Calculated properties

compound & symmetry & system & functional & work function [eV] \\
\hline
V$_{7}$Sc$_{3}$C$_{8}$(101) surface & I4/m & - & r2SCAN & 3.18 \\
B2 CoFe(211) surface & - & - & r2SCAN & 4.22 \\
CaLi$_{8}$(001) surface & I4/mmm & - & r2SCAN & 2.94 \\
Bi$_{4}$Pb$_{3}$Pd$_{3}$(107) surface & I4/m & - & r2SCAN+rVV10 & 4.18 \\
CoFe$_{6}$Ge(11$\bar{2}$0) surface & R$\bar{3}$m & - & r2SCAN & 4.78 \\
NH$_{4}$Mo$_{6}$S$_{12}$·3NH$_{3}$(010) surface & Pc & - & r2SCAN+rVV10 & 2.09 \\
Fe$_{2}$Cr(10$\bar{1}$1) surface & P$\bar{3}$m1 & - & r2SCAN & 4.06 \\
GaPtCu$_{2}$(221) surface & P4/mmm & - & r2SCAN+rVV10 & 4.82 \\
Pd4Pb & R-3m & (20-25) surface & r2SCAN & 4.67 \\
GaCu$_{3}$Mg$_{2}$(02$\bar{2}$1) surface & R$\bar{3}$m & - & r2SCAN & 4.11 \\
CsSc2S3 & P-3m1 & (0001) surface & LDA & 1.79 \\
NaPaPd6 & P4/mmm & (211) surface & r2SCAN & 3.69 \\
Nb$_{5}$Si$_{2}$S$_{4}$(001) surface & I4/mcm & - & r2SCAN & 5.30 \\
Ta$_{6}$CN$_{2}$(20$\bar{2}$1) surface & P$\bar{3}$1m & - & PBEsol & 3.68 \\
ZnIr$_{3}$Ti$_{2}$(11$\bar{2}$) surface & C2/m & - & PBEsol & 4.76 \\
Al$_{2}$Pt$_{3}$Sr(30$\bar{3}$1) surface & P6/mmm & - & r2SCAN & 3.85 \\
TiTaAl2 & I4/mmm & (101) surface & r2SCAN & 3.77 \\
Ti2TaO3 & P-62m & (10-11) surface & r2SCAN & 3.63 \\
Co$_{2}$FeSi$_{3}$(201) surface & P2$_{1}$2$_{1}$2$_{1}$ & - & r2SCAN & 4.82 \\
Sn$_{6}$NiPr$_{2}$(131) surface & Cmmm & NM calculation & r2SCAN & 3.87 \\
ZrSc$_{4}$N$_{5}$(110) surface & I4/mmm & - & PBEsol & 2.66 \\
IrNiCa(101) surface & Imma & NM calculation & PBEsol & 2.54 \\
InLa$_{4}$RbTe$_{4}$(010) surface & C2/m & - & r2SCAN+rVV10 & 3.19 \\
Co$_{8}$Re(301) surface & I4/mmm & - & r2SCAN & 5.07 \\
PdRbCsGe$_{2}$(10$\bar{1}$) surface & P$\bar{1}$ & - & PBEsol & 2.22 \\
Sn$_{3}$La$_{5}$Se(10$\bar{1}$0) surface & P6$_{3}$/mcm & - & r2SCAN+rVV10 & 4.01 \\
Ga$_{2}$Be$_{4}$Th$_{5}$Si$_{5}$(0001) surface & P$\bar{3}$m1 & - & r2SCAN & 4.57 \\
Ca2NiCuAs2 & P-6m2 & (11-24) surface, no spin & r2SCAN+rVV10 & 3.86 \\
TiCoGa5 & P4/mmm & (102) surface, no spin & r2SCAN+rVV10 & 4.46 \\
W$_{2}$VB$_{4}$(112) surface & Immm & - & r2SCAN & 4.73 \\
AlOsRu$_{6}$Ti$_{6}$(53$\bar{3}$) surface & C2/m & - & r2SCAN & 3.87 \\
HfTi4N5 & I4/m & (001) surface & r2SCAN & 2.58 \\